Simulation summary

Calculations on aqueous [Ni(OH)2(H2O)4] (octahedral, triplet) with ωB97M-V/SMD//B3LYP-D4 with no outer waters yield a lowest Ni–OH WBI of 0.23, a maximum Ni–OH Wiberg bond index of 0.26, a lowest Ni–OH2 Wiberg bond index of 0.12 and a highest WBI among the Ni–H2O bonds of 0.14.